DFT (PBEsol) predicts that neutral tin on the magnesium site (Sn_Mg) in MgSn2 (R32, No. 155) (24-atom cell, Sn-rich) has a formation energy of -0.16 eV. r2SCAN+D3(BJ) predicts that InLa4Te3 (I4/mmm, No. 139) has a density of states within about 0.4 eV of the Fermi level of 0.444 states/eV per atom. DFT-LDA predicts that Mg5Zn (P-6m2, No. 187) has a density of states within about 0.2 eV of the Fermi level of 0.396 states/eV per atom. SCAN+rVV10 gives neutral silver on the zinc site (Ag_Zn) in Ag2AlSc4Zn (R-3m, No. 166) (32-atom cell) a density of states within about 0.4 eV of the Fermi level of 0.745 states/eV per atom. r2SCAN+rVV10 gives Pb substituting for Sn in MgZr6Sn (P-6m2) (1 in 6) a density of states within about 0.4 eV of the Fermi level of 0.843 states/eV per atom. mBEEF predicts that an arsenic substitutional on oxygen (As_O) in hexagonal dilithium peroxide (P6_3/mmc, No. 194) (25% As) (remark: doubtful) has a net spin moment of the cell of 0.069 μB and a largest spin moment on one atom of 0.030 μB. r2SCAN+SOC gives Pt2Rh2Ti3 (C2/m, No. 12) (remark: doubtful: it includes the strain energy of another functional's geometry) a formation energy of -0.90 eV per atom. PET-OMat-S (machine-learned potential) gives a neutral silver-site vacancy (V_Ag) (11-fold site) in Ag2Al4Cu3Ti (Cm, No. 8) (30-atom cell, from the pure elements) a formation energy of 0.55 eV. DFT (PBEsol) gives Ba2Au5Ag5 (Pmmm) a bulk modulus of 86 GPa. TM predicts that Be substituting for Pd (site 2 of 2) in TiAl3-type Pd3In (I4/mmm) (1 in 24) has a density of states within about 0.4 eV of the Fermi level of 0.443 states/eV per atom. PET-OMAD-S (machine-learned potential) gives As substituting for Si in HfPdSi (Pnma) (1 in 8) a substitution energy of 0.28 eV. HSE06 hybrid DFT gives Ca3N8Ta3Zr (R-3m, No. 166) a density of states within about 0.4 eV of the Fermi level of 0.134 states/eV per atom. evGW@r2SCAN predicts that Br3K2Rb (P1, No. 1) has a theoretical band gap of 7.44 eV. r2SCAN meta-GGA predicts that CaZn3In (Fmm2) has a volume of 20.6 Å³ per atom. HSE06 hybrid DFT predicts that neutral carbon on the silicon site (C_Si) (site 5 of 12) in CSi6 (R3m, No. 160) (42-atom cell, Si-rich) (remark: doubtful: it includes the strain energy of another functional's geometry) has a formation energy of -1.64 eV. r2SCAN meta-GGA gives the (10-10) surface of LaRh2NiGa4 (R-3m) (3.6 Å film) a theoretical band gap of 0.00 eV.